First-principles data

crystal & symmetry & case & functional & result \\
\hline
CrAsSe4 & C2/m & at 300 K & r2SCAN+rVV10 & v$_{median}$ of heat carriers along the axis of smallest κ 1.1 km/s; median relaxation time τ of the heat carriers in the most thermally resistive direction 28 ps \\
Nd2O2Te & I4/mmm & at 600 K & r²SCAN & v$_{median}$ of heat carriers along the axis of smallest κ 1.8 km/s; median relaxation time τ of the heat carriers in the most thermally resistive direction 6.2 ps \\
CsTmCoS$_3$ (cesium thulium cobalt sulfide) & Cmcm & at T = 300 K & r2SCAN+rVV10 & v$_{median}$ of heat carriers along the axis of smallest κ 1.3 km/s; median relaxation time τ of the heat carriers in the most thermally resistive direction 21 ps \\
ScVO$_4$ (scandium vanadate) & P2/c & at T = 300 K & r²SCAN & v$_{median}$ of heat carriers along the axis of smallest κ 2.1 km/s; median relaxation time τ of the heat carriers in the most thermally resistive direction 0.75 ps \\
KLiMnO$_2$ (potassium lithium manganese oxide) & C2/m & at T = 300 K & r2SCAN+U & v$_{median}$ of heat carriers along the axis of smallest κ 1.7 km/s; median relaxation time τ of the heat carriers in the most thermally resistive direction 3.9 ps \\
Ca3CuIrO6 & C2/c & at 300 K & r²SCAN & v$_{median}$ of heat carriers along the axis of smallest κ 2.0 km/s; median relaxation time τ of the heat carriers in the most thermally resistive direction 5.5 ps \\
SrPdO3 & Cmcm & at 600 K & r²SCAN & v$_{median}$ of heat carriers along the axis of smallest κ 2.5 km/s; median relaxation time τ of the heat carriers in the most thermally resistive direction 9.7 ps \\
AgNiF$_3$ (silver nickel fluoride) & Cmcm & at T = 300 K & r2SCAN+U & median velocity of phonons carrying heat along the best-conducting direction 1.8 km/s; median heat-carrier lifetime in the most thermally conductive direction 1.8 ps \\
Ba$_2$SrGa$_2$As$_4$ (barium strontium gallium arsenide) & C2/m & at T = 300 K & r2SCAN+rVV10 & v$_{median}$ of heat carriers along the axis of smallest κ 1.4 km/s; median relaxation time τ of the heat carriers in the most thermally resistive direction 12 ps \\
Al$_2$SeTe$_2$ & Imm2 & at T = 300 K & r2SCAN+rVV10 & v$_{median}$ of heat carriers along the axis of smallest κ 1.2 km/s; median relaxation time τ of the heat carriers in the most thermally resistive direction 34 ps \\
K$_2$NaGaAs$_2$ (potassium sodium gallium arsenide) & Ibam & at T = 300 K & r2SCAN+rVV10 & median velocity of phonons carrying heat along the best-conducting direction 1.5 km/s; median heat-carrier lifetime in the most thermally conductive direction 7.4 ps \\
NaErS2 & R-3m & at 300 K & r²SCAN & v$_{median}$ of heat carriers along the axis of smallest κ 1.9 km/s; median relaxation time τ of the heat carriers in the most thermally resistive direction 31 ps \\
Ca$_2$HfS$_4$ (calcium hafnium sulfide) & Cmmm & at T = 600 K & r²SCAN & median velocity of phonons carrying heat along the best-conducting direction 2.3 km/s; median heat-carrier lifetime in the most thermally conductive direction 4.1 ps \\
Cr(SO4)F & C2/c & at 300 K & r2SCAN+U & v$_{median}$ of heat carriers along the axis of smallest κ 1.9 km/s; median relaxation time τ of the heat carriers in the most thermally resistive direction 3.7 ps \\
beta-PtO2 & Pnnm & at 600 K & r²SCAN & v$_{median}$ of heat carriers along the axis of smallest κ 2.5 km/s; median relaxation time τ of the heat carriers in the most thermally resistive direction 20 ps \\
KEuPdO$_3$ (potassium europium palladium oxide) & C2/m & at T = 300 K & r²SCAN & v$_{median}$ of heat carriers along the axis of smallest κ 1.6 km/s; median relaxation time τ of the heat carriers in the most thermally resistive direction 13 ps \\
O$_5$SiV$_2$ & Fddd & at T = 600 K & r2SCAN+U & v$_{median}$ of heat carriers along the axis of smallest κ 2.7 km/s; median relaxation time τ of the heat carriers in the most thermally resistive direction 3.1 ps \\
BaF$_4$GeO & Pbcm & at T = 600 K & r²SCAN & median velocity of phonons carrying heat along the best-conducting direction 2.1 km/s; median heat-carrier lifetime in the most thermally conductive direction 1.1 ps \\
Ba3P3N7 & P2/c & at 300 K & r²SCAN & v$_{median}$ of heat carriers along the axis of smallest κ 1.9 km/s; median relaxation time τ of the heat carriers in the most thermally resistive direction 32 ps \\
3R-molybdenum ditelluride & - & at T = 300 K & r2SCAN+rVV10 & median velocity of phonons carrying heat along the best-conducting direction 2.0 km/s; median heat-carrier lifetime in the most thermally conductive direction 34 ps \\
As$_2$Ba$_2$FeO$_6$ & C2/m & at T = 300 K & r2SCAN+U & median velocity of phonons carrying heat along the best-conducting direction 2.0 km/s; median heat-carrier lifetime in the most thermally conductive direction 4.6 ps \\
Bi$_2$IO$_4$Tb & P4/mmm & at T = 600 K & r²SCAN & v$_{median}$ of heat carriers along the axis of smallest κ 1.5 km/s; median relaxation time τ of the heat carriers in the most thermally resistive direction 19 ps \\
B$_2$C$_2$Mg & Pnnm & at T = 300 K & r²SCAN & median velocity of phonons carrying heat along the best-conducting direction 7.2 km/s; median heat-carrier lifetime in the most thermally conductive direction 3.4 ps \\
BaO$_6$SiTe & P312 & at T = 600 K & r²SCAN & v$_{median}$ of heat carriers along the axis of smallest κ 2.0 km/s; median relaxation time τ of the heat carriers in the most thermally resistive direction 6.7 ps \\